First-principles data

lead gallium neptunium chloride (PbGa2NpCl8) [P2/m] | r2SCAN+rVV10 shifted to the HSE06 gap | refractive index at 589 nm in a direction 42° from the a axis: 2.12 | refractive index nb at 589 nm: 2.28 | refractive index (589 nm, 45° from c): 2.47
cesium gold bromide (Cs3Au2Br11) [P2_1/c] | r2SCAN+rVV10 shifted to the HSE06 gap | refractive index nb at 589 nm: 2.37 | refractive index (589 nm, 24° from c): 2.41 | refractive index at 589 nm in a direction 28° from the a axis: 2.51
PdNaPS4 [I4/mcm] | r2SCAN shifted to the HSE06 gap | refractive index perpendicular to the c axis at 589 nm: 2.17 | refractive index at 589 nm for light polarized along c: 2.89
RaGa2O4 [P6322] | r2SCAN shifted to the HSE06 gap | refractive index perpendicular to the c axis at 589 nm: 1.79 | refractive index at 589 nm for light polarized along c: 1.77
MnIn2F8 [C2/m] | r2SCAN+U shifted to the HSE06 gap | refractive index nb at 589 nm: 1.52 | refractive index (589 nm, 32° from c): 1.52 | refractive index at 589 nm in a direction 17° from the a axis: 1.56
manganese zirconium chloride (MnZrCl6) [R-3] | r2SCAN+U+rVV10 shifted to the HSE06 gap | refractive index perpendicular to the c axis at 589 nm: 2.04 | refractive index at 589 nm for light polarized along c: 2.06
TiOCl [Pmmn] | r2SCAN+U+rVV10 shifted to the HSE06 gap | n (E ∥ a, λ = 589 nm): 2.05 | refractive index nb at 589 nm: 2.06 | refractive index at 589 nm for light polarized along c: 1.97
BaB2C2 [I4/mcm] | r2SCAN shifted to the HSE06 gap | refractive index perpendicular to the c axis at 589 nm: 1.99 | refractive index at 589 nm for light polarized along c: 2.45
C23H15NO [P-1] | r2SCAN+rVV10 shifted to the HSE06 gap | n(589 nm) at 19° from the b axis: 1.79 | refractive index (589 nm, 23° from c): 1.95 | refractive index at 589 nm in a direction 27° from the a axis: 4.86
CsTiPo2 [C2/c] | r2SCAN+rVV10 shifted to the HSE06 gap | n(589 nm) at 7° from the b axis: 2.60 | refractive index (589 nm, nearly ⊥ bc plane): 2.67 | refractive index at 589 nm for light polarized along c: 3.43
thallium indium vanadium fluoride (Tl2InVF6) [P-1] | r2SCAN+U shifted to the HSE06 gap | refractive index (589 nm, 52° from c): 1.85 | refractive index at 589 nm in a direction 58° from the a axis: 1.91 | n(589 nm) at 36° from the b axis: 1.92
sodium silver bismuth sulfide (NaAg2Bi3S6) [C2/m] | r2SCAN shifted to the HSE06 gap | refractive index at 589 nm in a direction 35° from the a axis: 3.99 | refractive index (589 nm, 48° from c): 4.33 | refractive index nb at 589 nm: 4.35
C9H18AgClN6S3 [R3c] | r2SCAN+rVV10 shifted to the HSE06 gap | refractive index perpendicular to the c axis at 589 nm: 1.87 | refractive index at 589 nm for light polarized along c: 1.86
In2SiS3 [P-1] | r2SCAN+rVV10 shifted to the HSE06 gap | refractive index at 589 nm in a direction 36° from the a axis: 3.07 | n(589 nm) at 23° from the b axis: 3.42 | refractive index (589 nm, 49° from c): 3.81
C16H15NO2 [P-1] | r2SCAN+rVV10 shifted to the HSE06 gap | refractive index (589 nm, 25° from c): 1.63 | refractive index at 589 nm nearly normal to the ac plane: 1.86 | refractive index at 589 nm in a direction 15° from the a axis: 1.94
C13H14BClN4O4 [P-1] | r2SCAN+rVV10 shifted to the HSE06 gap | refractive index at 589 nm in a direction 28° from the a axis: 1.49 | refractive index (589 nm, 14° from c): 1.86 | refractive index at 589 nm nearly normal to the ac plane: 1.96
calcium scandium tantalum nitride (Ca2ScTaN4) [P2/m] | r2SCAN shifted to the HSE06 gap | refractive index (589 nm, 40° from c): 3.37 | refractive index at 589 nm in a direction 22° from the a axis: 3.50 | refractive index nb at 589 nm: 3.71
NaLi2TlF6 [R3] | r2SCAN shifted to the HSE06 gap | refractive index perpendicular to the c axis at 589 nm: 1.54 | refractive index at 589 nm for light polarized along c: 1.51
C14H12O2Se [C2/c] | r2SCAN+rVV10 shifted to the HSE06 gap | refractive index nb at 589 nm: 1.74 | refractive index at 589 nm in a direction 29° from the a axis: 1.86 | refractive index (589 nm, 33° from c): 2.00
rubidium cadmium fluoride (Rb3Cd2F7) [I4/mmm] | r2SCAN shifted to the HSE06 gap | refractive index perpendicular to the c axis at 589 nm: 1.48 | refractive index at 589 nm for light polarized along c: 1.49
Fr2NbIBr5 [I4mm] | r2SCAN+rVV10 shifted to the HSE06 gap | refractive index perpendicular to the c axis at 589 nm: 1.99 | refractive index at 589 nm for light polarized along c: 1.92
strontium yttrium iron oxide (Sr3YFe2O8) [Cm] | r2SCAN+U shifted to the HSE06 gap | refractive index at 589 nm for light polarized along c: 1.92 | refractive index nb at 589 nm: 2.02 | n (E ∥ a, λ = 589 nm): 2.27
Hg2GeO4 [Fddd] | r2SCAN shifted to the HSE06 gap | n (E ∥ a, λ = 589 nm): 2.09 | refractive index nb at 589 nm: 2.10 | refractive index at 589 nm for light polarized along c: 2.27
magnesium mercury selenide (MgHgSe2) [Cm] | r2SCAN+rVV10 shifted to the HSE06 gap | refractive index nb at 589 nm: 2.67 | refractive index (589 nm, 33° from c): 2.78 | refractive index at 589 nm in a direction 56° from the a axis: 3.89